Relaxed structures from a DFT study of these cases, among others:
- a bilayer of PtSSe (S-Pt-Se from the bottom) on ZrS2 in AbC AbC stacking; sites lettered from the bottom, anions in capitals, strained to a common lattice
- a bilayer of PtSSe (S-Pt-Se from the bottom) on ZrS2 in AbC BcA stacking; sites lettered from the bottom, anions in capitals, strained to a common lattice
- a bilayer of PtSSe (S-Pt-Se from the bottom) on ZrS2 midway between AbC AbC and AbC BcA stacking; sites lettered from the bottom, anions in capitals, strained to a common lattice
- a bilayer of PtSSe (S-Pt-Se from the bottom) on ZrS2 in AbC CaB stacking; sites lettered from the bottom, anions in capitals, strained to a common lattice
- a bilayer of PtSSe (S-Pt-Se from the bottom) on ZrS2 sliding from AbC AbC to AbC BcA stacking; sites lettered from the bottom, anions in capitals, strained to a common lattice
- a bilayer of PtSSe (S-Pt-Se from the bottom) on ZrS2 with its upper layer shifted 1/6 of the cell's long diagonal from AbC CaB stacking; sites lettered from the bottom, anions in capitals, strained to a common lattice
- a bilayer of PtSSe (S-Pt-Se from the bottom) on ZrS2 with its upper layer shifted 5/12 of the cell's long diagonal from AbC CaB stacking; sites lettered from the bottom, anions in capitals, strained to a common lattice
- a bilayer of PtSSe (S-Pt-Se from the bottom) on ZrS2 with its upper layer shifted 7/12 of the cell's long diagonal from AbC CaB stacking; sites lettered from the bottom, anions in capitals, strained to a common lattice

They can include metastable forms, forms that only their symmetry keeps from distorting, and reference structures, such as a clean host or a free molecule. Many lattices were held, and may come from another functional.

A free-standing sheet (1 Pt, 3 S, 1 Se and 1 Zr atoms), relaxed in r2SCAN+rVV10:
6
Lattice="3.152 -1.8198 0 3.152 1.8198 0 0 0 23" pbc="T T F"
S 0 0 6.969
Zr 2.101 0 8.429
S 4.203 0 9.888
S 4.203 0 13.489
Pt 0 0 14.699
Se 2.101 0 16.031

A free-standing sheet (1 Pt, 3 S, 1 Se and 1 Zr atoms), relaxed in r2SCAN+rVV10 with the layers' lateral shift held:
6
Lattice="3.152 -1.8198 0 3.152 1.8198 0 0 0 23" pbc="T T F"
S 0 0 7.112
Zr 2.105 0 8.571
S 4.199 0 10.031
S 5.257 0 13.348
Pt 1.049 0 14.555
Se 3.15 0 15.888

A free-standing sheet (1 Pt, 3 S, 1 Se and 1 Zr atoms), relaxed in r2SCAN+rVV10:
6
Lattice="3.152 -1.8198 0 3.152 1.8198 0 0 0 23" pbc="T T F"
S 0 0 7.333
Zr 2.101 0 8.792
S 4.203 0 10.254
S 0 0 13.128
Pt 2.101 0 14.332
Se 4.203 0 15.666

A free-standing sheet (1 Pt, 3 S, 1 Se and 1 Zr atoms), relaxed in r2SCAN+rVV10 with the layers' lateral shift held:
6
Lattice="3.152 -1.8198 0 3.152 1.8198 0 0 0 23" pbc="T T F"
S 6.302 0 7.283
Zr 2.101 0 8.742
S 4.204 0 10.203
S 0.522 0 13.177
Pt 2.629 0 14.382
Se 4.729 0 15.716

A free-standing sheet (1 Pt, 3 S, 1 Se and 1 Zr atoms), relaxed in r2SCAN+rVV10 with the layers' lateral shift held:
6
Lattice="3.152 -1.8198 0 3.152 1.8198 0 0 0 23" pbc="T T F"
S 6.303 0 7.226
Zr 2.103 0 8.685
S 4.202 0 10.145
S 1.049 0 13.234
Pt 3.153 0 14.441
Se 5.254 0 15.774

A free-standing sheet (1 Pt, 3 S, 1 Se and 1 Zr atoms), relaxed in r2SCAN+rVV10 with the layers' lateral shift held:
6
Lattice="3.152 -1.8198 0 3.152 1.8198 0 0 0 23" pbc="T T F"
S 6.303 0 7.223
Zr 2.104 0 8.683
S 4.201 0 10.142
S 1.576 0 13.236
Pt 3.678 0 14.444
Se 5.778 0 15.777

A free-standing sheet (1 Pt, 3 S, 1 Se and 1 Zr atoms), relaxed in r2SCAN+rVV10:
6
Lattice="3.152 -1.8198 0 3.152 1.8198 0 0 0 23" pbc="T T F"
S 0 0 7.241
Zr 2.101 0 8.7
S 4.203 0 10.16
S 2.101 0 13.218
Pt 4.203 0 14.426
Se 0 0 15.759

A free-standing sheet (1 Pt, 3 S, 1 Se and 1 Zr atoms), relaxed in r2SCAN+rVV10 with the layers' lateral shift held:
6
Lattice="3.152 -1.8198 0 3.152 1.8198 0 0 0 23" pbc="T T F"
S 0.001 0 7.098
Zr 2.096 0 8.557
S 4.207 0 10.017
S 3.149 0 13.361
Pt 5.255 0 14.57
Se 1.052 0 15.902

A free-standing sheet (1 Pt, 3 S, 1 Se and 1 Zr atoms), relaxed in rev-vdW-DF2:
6
Lattice="3.1549 -1.8215 0 3.1549 1.8215 0 0 0 23" pbc="T T F"
S 0 0 7.003
Zr 2.103 0 8.468
S 4.206 0 9.932
S 4.206 0 13.429
Pt 0 0 14.646
Se 2.103 0 15.997

A free-standing sheet (1 Pt, 3 S, 1 Se and 1 Zr atoms), relaxed in rev-vdW-DF2 with the layers' lateral shift held:
6
Lattice="3.1549 -1.8215 0 3.1549 1.8215 0 0 0 23" pbc="T T F"
S 0 0 7.14
Zr 2.107 0 8.605
S 4.202 0 10.071
S 5.262 0 13.292
Pt 1.049 0 14.508
Se 3.153 0 15.859

A free-standing sheet (1 Pt, 3 S, 1 Se and 1 Zr atoms), relaxed in rev-vdW-DF2:
6
Lattice="3.1549 -1.8215 0 3.1549 1.8215 0 0 0 23" pbc="T T F"
S 0 0 7.37
Zr 2.103 0 8.833
S 4.206 0 10.304
S 0 0 13.064
Pt 2.103 0 14.275
Se 4.206 0 15.629

A free-standing sheet (1 Pt, 3 S, 1 Se and 1 Zr atoms), relaxed in rev-vdW-DF2 with the layers' lateral shift held:
6
Lattice="3.1549 -1.8215 0 3.1549 1.8215 0 0 0 23" pbc="T T F"
S 6.307 0 7.315
Zr 2.104 0 8.779
S 4.208 0 10.247
S 0.522 0 13.118
Pt 2.631 0 14.331
Se 4.734 0 15.685

A free-standing sheet (1 Pt, 3 S, 1 Se and 1 Zr atoms), relaxed in rev-vdW-DF2 with the layers' lateral shift held:
6
Lattice="3.1549 -1.8215 0 3.1549 1.8215 0 0 0 23" pbc="T T F"
S 6.307 0 7.254
Zr 2.108 0 8.719
S 4.205 0 10.185
S 1.05 0 13.178
Pt 3.156 0 14.393
Se 5.258 0 15.745

A free-standing sheet (1 Pt, 3 S, 1 Se and 1 Zr atoms), relaxed in rev-vdW-DF2 with the layers' lateral shift held:
6
Lattice="3.1549 -1.8215 0 3.1549 1.8215 0 0 0 23" pbc="T T F"
S 6.308 0 7.245
Zr 2.108 0 8.71
S 4.204 0 10.175
S 1.578 0 13.186
Pt 3.681 0 14.403
Se 5.783 0 15.755

A free-standing sheet (1 Pt, 3 S, 1 Se and 1 Zr atoms), relaxed in rev-vdW-DF2:
6
Lattice="3.1549 -1.8215 0 3.1549 1.8215 0 0 0 23" pbc="T T F"
S 0 0 7.26
Zr 2.103 0 8.725
S 4.206 0 10.19
S 2.103 0 13.171
Pt 4.206 0 14.388
Se 0 0 15.74

A free-standing sheet (1 Pt, 3 S, 1 Se and 1 Zr atoms), relaxed in rev-vdW-DF2 with the layers' lateral shift held:
6
Lattice="3.1549 -1.8215 0 3.1549 1.8215 0 0 0 23" pbc="T T F"
S 0.002 0 7.121
Zr 2.096 0 8.586
S 4.212 0 10.051
S 3.152 0 13.311
Pt 5.259 0 14.528
Se 1.053 0 15.878

A free-standing sheet (1 Pt, 3 S, 1 Se and 1 Zr atoms), relaxed in optB86b-vdW:
6
Lattice="3.1516 -1.8196 0 3.1516 1.8196 0 0 0 23" pbc="T T F"
S 0 0 6.999
Zr 2.101 0 8.465
S 4.202 0 9.931
S 4.202 0 13.43
Pt 0 0 14.649
Se 2.101 0 16.001

A free-standing sheet (1 Pt, 3 S, 1 Se and 1 Zr atoms), relaxed in optB86b-vdW with the layers' lateral shift held:
6
Lattice="3.1516 -1.8196 0 3.1516 1.8196 0 0 0 23" pbc="T T F"
S 0 0 7.134
Zr 2.105 0 8.6
S 4.198 0 10.067
S 5.257 0 13.295
Pt 1.048 0 14.513
Se 3.15 0 15.865

A free-standing sheet (1 Pt, 3 S, 1 Se and 1 Zr atoms), relaxed in optB86b-vdW:
6
Lattice="3.1516 -1.8196 0 3.1516 1.8196 0 0 0 23" pbc="T T F"
S 0 0 7.361
Zr 2.101 0 8.826
S 4.202 0 10.298
S 0 0 13.07
Pt 2.101 0 14.283
Se 4.202 0 15.638

A free-standing sheet (1 Pt, 3 S, 1 Se and 1 Zr atoms), relaxed in optB86b-vdW with the layers' lateral shift held:
6
Lattice="3.1516 -1.8196 0 3.1516 1.8196 0 0 0 23" pbc="T T F"
S 6.301 0 7.307
Zr 2.102 0 8.773
S 4.204 0 10.243
S 0.522 0 13.122
Pt 2.629 0 14.337
Se 4.729 0 15.692

A free-standing sheet (1 Pt, 3 S, 1 Se and 1 Zr atoms), relaxed in optB86b-vdW with the layers' lateral shift held:
6
Lattice="3.1516 -1.8196 0 3.1516 1.8196 0 0 0 23" pbc="T T F"
S 6.301 0 7.247
Zr 2.105 0 8.713
S 4.201 0 10.181
S 1.049 0 13.182
Pt 3.153 0 14.399
Se 5.253 0 15.752

A free-standing sheet (1 Pt, 3 S, 1 Se and 1 Zr atoms), relaxed in optB86b-vdW with the layers' lateral shift held:
6
Lattice="3.1516 -1.8196 0 3.1516 1.8196 0 0 0 23" pbc="T T F"
S 6.301 0 7.238
Zr 2.106 0 8.704
S 4.199 0 10.171
S 1.576 0 13.191
Pt 3.677 0 14.409
Se 5.777 0 15.762

A free-standing sheet (1 Pt, 3 S, 1 Se and 1 Zr atoms), relaxed in optB86b-vdW:
6
Lattice="3.1516 -1.8196 0 3.1516 1.8196 0 0 0 23" pbc="T T F"
S 0 0 7.254
Zr 2.101 0 8.72
S 4.202 0 10.187
S 2.101 0 13.175
Pt 4.202 0 14.393
Se 0 0 15.746

A free-standing sheet (1 Pt, 3 S, 1 Se and 1 Zr atoms), relaxed in optB86b-vdW with the layers' lateral shift held:
6
Lattice="3.1516 -1.8196 0 3.1516 1.8196 0 0 0 23" pbc="T T F"
S 0.002 0 7.116
Zr 2.094 0 8.582
S 4.207 0 10.049
S 3.149 0 13.313
Pt 5.254 0 14.532
Se 1.052 0 15.884

A free-standing sheet (1 Pt, 3 S, 1 Se and 1 Zr atoms), relaxed in LDA:
6
Lattice="3.1189 -1.8007 0 3.1189 1.8007 0 0 0 23" pbc="T T F"
S 0 0 7.094
Zr 2.079 0 8.543
S 4.159 0 9.992
S 4.159 0 13.394
Pt 0 0 14.581
Se 2.079 0 15.905

A free-standing sheet (1 Pt, 3 S, 1 Se and 1 Zr atoms), relaxed in LDA with the layers' lateral shift held:
6
Lattice="3.1189 -1.8007 0 3.1189 1.8007 0 0 0 23" pbc="T T F"
S 6.237 0 7.242
Zr 2.083 0 8.69
S 4.156 0 10.141
S 5.201 0 13.246
Pt 1.037 0 14.433
Se 3.118 0 15.758

A free-standing sheet (1 Pt, 3 S, 1 Se and 1 Zr atoms), relaxed in LDA:
6
Lattice="3.1189 -1.8007 0 3.1189 1.8007 0 0 0 23" pbc="T T F"
S 0 0 7.499
Zr 2.079 0 8.945
S 4.159 0 10.405
S 0 0 12.989
Pt 2.079 0 14.172
Se 4.159 0 15.5

A free-standing sheet (1 Pt, 3 S, 1 Se and 1 Zr atoms), relaxed in LDA with the layers' lateral shift held:
6
Lattice="3.1189 -1.8007 0 3.1189 1.8007 0 0 0 23" pbc="T T F"
S 6.234 0 7.44
Zr 2.083 0 8.887
S 4.159 0 10.344
S 0.516 0 13.047
Pt 2.602 0 14.232
Se 4.679 0 15.559

A free-standing sheet (1 Pt, 3 S, 1 Se and 1 Zr atoms), relaxed in LDA with the layers' lateral shift held:
6
Lattice="3.1189 -1.8007 0 3.1189 1.8007 0 0 0 23" pbc="T T F"
S 6.234 0 7.366
Zr 2.086 0 8.813
S 4.156 0 10.267
S 1.038 0 13.121
Pt 3.121 0 14.308
Se 5.198 0 15.634

A free-standing sheet (1 Pt, 3 S, 1 Se and 1 Zr atoms), relaxed in LDA with the layers' lateral shift held:
6
Lattice="3.1189 -1.8007 0 3.1189 1.8007 0 0 0 23" pbc="T T F"
S 6.235 0 7.35
Zr 2.086 0 8.797
S 4.155 0 10.249
S 1.559 0 13.138
Pt 3.639 0 14.326
Se 5.718 0 15.65

A free-standing sheet (1 Pt, 3 S, 1 Se and 1 Zr atoms), relaxed in LDA:
6
Lattice="3.1189 -1.8007 0 3.1189 1.8007 0 0 0 23" pbc="T T F"
S 0 0 7.362
Zr 2.079 0 8.809
S 4.159 0 10.261
S 2.079 0 13.125
Pt 4.159 0 14.314
Se 0 0 15.638

A free-standing sheet (1 Pt, 3 S, 1 Se and 1 Zr atoms), relaxed in LDA with the layers' lateral shift held:
6
Lattice="3.1189 -1.8007 0 3.1189 1.8007 0 0 0 23" pbc="T T F"
S 0.003 0 7.219
Zr 2.072 0 8.666
S 4.163 0 10.117
S 3.117 0 13.269
Pt 5.199 0 14.457
Se 1.041 0 15.781

A free-standing sheet (1 Pt, 3 S, 1 Se and 1 Zr atoms), relaxed in r2SCAN+rVV10 with the layers' lateral shift held:
6
Lattice="3.152 -1.8198 0 3.152 1.8198 0 0 0 23" pbc="T T F"
S 3.151 1.819 7.176
Zr 2.103 -0.003 8.635
S 4.202 0.004 10.095
S 1.05 0.451 13.284
Pt 3.153 0.457 14.491
Se 5.253 0.457 15.824
